Computed values

r2SCAN+rVV10 run on Au₄Pd₃ (space group Immm, #71) (remark: 59% if the elements aren't told apart) finished: share of the equilibrium shape on its main form of face = 32 %
r2SCAN run on MoBiO₄ (space group P1̄, #2) finished: share of the equilibrium shape on its main form of face = 28 %